Al_Ge at a Ge dangling bond with two Ge and one O back-bonds near the Ge(001)/GeO₂ interface, d_int = 0.8 Å (in Ge, from interface #1); HISS (remark: one site in one model; shallow levels aren't counted; the defect moves or rebonds away from this site); preferred charge state for a Fermi level at the Ge valence-band edge: -1 e; defect charge state with the Fermi level at the Ge conduction band edge: -2 e